Calculations on cubic CePt4In (space group F-43m) (-1% biaxial strain in the (001) plane) with rev-vdW-DF2 (remark: doubtful: the average over energy may be far from the value at the Fermi level itself, and can even change the other way) yield a density of states within about 0.2 eV of the Fermi level of 0.982 states/eV per atom.
Calculations on tetragonal Ta5WCr4 (space group P4/mmm) with r2SCAN yield a density of states within about 0.2 eV of the Fermi level of 0.992 states/eV per atom.
With BEEF-vdW, we obtain for hexagonal Mn4CuGaC2 (space group P-6m2) a density of states within about 0.2 eV of the Fermi level of 0.573 states/eV per atom, a spin polarisation near the Fermi level of -20.57 % and a largest spin moment on one atom of 2.515 μB.
Calculations on Mg3CdAg2 (space group P4/mmm) with LDA (remark: doubtful: the k-mesh, or the interpolation on it, may be too coarse) yield a density of states within about 0.2 eV of the Fermi level of 0.290 states/eV per atom.
With r²SCAN+rVV10, we obtain for tetragonal Ba2MgZnN (space group P4/mmm) a density of states within about 0.2 eV of the Fermi level of 0.637 states/eV per atom.
Calculations on orthorhombic PbSiGe2 (space group Pmm2) (+0.75% biaxial strain in the (001) plane) with PBEsol yield a density of states within about 0.2 eV of the Fermi level of 0.125 states/eV per atom, an energy relative to the unstrained cell of 0.837 meV/atom and a mean in-plane stress, positive in tension of 0.658 GPa.
With PBEsol, we obtain for monoclinic Mg4In4Ge (space group Cm) a density of states within about 0.2 eV of the Fermi level of 0.418 states/eV per atom.
Calculations on tetragonal BaIr2BAs (space group I4mm) (+3.6% shear strain between [110] and [001]) with r2SCAN yield a density of states within about 0.2 eV of the Fermi level of 0.274 states/eV per atom, an energy relative to the unstrained cell of 3.131 meV/atom and a shear stress of 1.429 GPa.
Calculations on Ni7Mg (space group Fm-3m) (+1% biaxial strain in the (001) plane, other dimensions held) with PBEsol yield a density of states within about 0.2 eV of the Fermi level of 1.288 states/eV per atom, a spin polarisation near the Fermi level of -64.18 %, a largest spin moment on one atom of 0.447 μB, a magnetocrystalline anisotropy (positive for an easy axis) of 0.002 meV/atom, a magnetocrystalline anisotropy per volume (positive for an easy axis) of 0.030 MJ/m³ and an orbital moment of the most magnetic element of 0.034 μB.
Calculations on tetragonal RuSn2 (space group I4/mcm) with LDA yield a density of states within about 0.2 eV of the Fermi level of 0.673 states/eV per atom.
Calculations on tetragonal U2Pt2Sn (space group P4/mbm) (+1.5% shear strain between [100] and [001]) with PBEsol yield a density of states within about 0.2 eV of the Fermi level of 2.701 states/eV per atom, a spin polarisation near the Fermi level of 74.87 %, a largest spin moment on one atom of 1.622 μB, an energy relative to the unstrained cell of 0.568 meV/atom and a shear stress of 0.583 GPa.
Calculations on orthorhombic Zr3NbTi2Ge4 (space group Amm2) (+1.6% biaxial strain in the (100) plane, other dimensions held) with WC yield a density of states within about 0.2 eV of the Fermi level of 0.866 states/eV per atom.
With LAK, we obtain for Mg3TaS4 (space group Cmmm) a density of states within about 0.2 eV of the Fermi level of 0.366 states/eV per atom.
With WC, we obtain for orthorhombic Y3SiN (space group Cmcm) (+1% biaxial strain in the (001) plane) a density of states within about 0.2 eV of the Fermi level of 0.907 states/eV per atom.
With PBEsol, we obtain for rhombohedral Pd4Ag (space group R-3m) (+2% uniaxial strain along [11-20]) (remark: doubtful: the average over energy may be far from the value at the Fermi level itself, and can even change the other way) a density of states within about 0.2 eV of the Fermi level of 1.651 states/eV per atom.
Calculations on Al2Mo5 (space group R-3m) with MS0 yield a density of states within about 0.2 eV of the Fermi level of 0.823 states/eV per atom.
Calculations on hexagonal SrAuAs (space group P-6m2) (-1.2% biaxial strain in the (0001) plane) with PBEsol yield a density of states within about 0.2 eV of the Fermi level of 0.281 states/eV per atom, a mean Fermi velocity of 4.012 10⁵ m/s, an energy relative to the unstrained cell of 4.510 meV/atom and a mean in-plane stress, positive in tension of -2.448 GPa.
Calculations on TaAg2Cu (space group P4/mmm) with mBEEF yield a density of states within about 0.2 eV of the Fermi level of 0.531 states/eV per atom and a mean Fermi velocity of 5.548 10⁵ m/s.
With PBEsol, we obtain for CaYZn2Ga2 (space group P-3m1) (+1% biaxial strain in the (0001) plane) a density of states within about 0.2 eV of the Fermi level of 0.396 states/eV per atom, an energy relative to the unstrained cell of 1.531 meV/atom and a mean in-plane stress, positive in tension of 1.445 GPa.
With MGGAC, we obtain for orthorhombic MoN (space group Pnma) (-1.6% uniaxial strain along [001]) a density of states within about 0.2 eV of the Fermi level of 0.368 states/eV per atom.
Calculations on cubic Cr6InP (space group Pm-3) with vdW-DF-cx yield a density of states within about 0.2 eV of the Fermi level of 0.762 states/eV per atom.
Calculations on tetragonal Mn2AgSnTe4 (space group I-42m) with r2SCAN (remark: doubtful) yield a density of states within about 0.2 eV of the Fermi level of 0.481 states/eV per atom.
Calculations on tetragonal CaCo2Ga2 (space group I4/mmm) with HSE06 yield a density of states within about 0.2 eV of the Fermi level of 0.081 states/eV per atom, a shear modulus (Hill average) of 48.50 GPa, a Young's modulus (Hill average) of 121.6 GPa, an elastic constant C11 of 213.0 GPa, an elastic constant C12 of 16.89 GPa and an elastic constant C13 of 46.71 GPa.
Calculations on tetragonal Ti3NbCu2 (space group P4/mmm) (-1.2% biaxial strain in the (100) plane) with PBEsol yield a density of states within about 0.2 eV of the Fermi level of 1.450 states/eV per atom and a mean in-plane stress, positive in tension of -0.305 GPa.
With SG4, we obtain for tetragonal SrPdNiBiSb (space group P4/nmm) a density of states within about 0.2 eV of the Fermi level of 0.536 states/eV per atom.
With r2SCAN, we obtain for LaAuGe (space group P63mc) (remark: doubtful: the average over energy may be far from the value at the Fermi level itself, and can even change the other way) a density of states within about 0.2 eV of the Fermi level of 0.273 states/eV per atom.
Calculations on rhombohedral PtPd2Ge4 (space group R-3m) with HSE06 yield a density of states within about 0.2 eV of the Fermi level of 0.288 states/eV per atom.
With HSE06, we obtain for tetragonal Nb2TiMo (space group P4/mmm) a density of states within about 0.2 eV of the Fermi level of 0.950 states/eV per atom and a mean Fermi velocity of 5.166 10⁵ m/s.
With PBEsol, we obtain for monoclinic Ca2Cu3PdGe2P2 (space group C2) (+2.4% biaxial strain in the (001) plane, other dimensions held) a density of states within about 0.2 eV of the Fermi level of 0.267 states/eV per atom, an energy relative to the unstrained cell of 12.23 meV/atom and a mean in-plane stress, positive in tension of 4.895 GPa.
Calculations on 4H-Ag (-2% uniaxial strain along [0001]) with r2SCAN yield a density of states within about 0.2 eV of the Fermi level of 0.265 states/eV per atom and a mean Fermi velocity of 14.27 10⁵ m/s.
With PBEsol, we obtain for cubic perovskite BaMoO3 a density of states within about 0.2 eV of the Fermi level of 0.375 states/eV per atom, a shear modulus (Hill average) of 102.3 GPa, a Young's modulus (Hill average) of 261.3 GPa, an elastic constant C11 of 356.0 GPa, an elastic constant C12 of 114.8 GPa and an elastic constant C44 of 91.66 GPa. In experiments on it, the shear modulus is 94 GPa (cubic perovskite).
With PBEsol, we obtain for IrCu (space group I41/amd) a density of states within about 0.2 eV of the Fermi level of 0.928 states/eV per atom, a mean Fermi velocity of 3.037 10⁵ m/s, a shear modulus (Hill average) of 94.28 GPa, a Young's modulus (Hill average) of 253.4 GPa, an elastic constant C11 of 338.3 GPa and an elastic constant C12 of 226.0 GPa.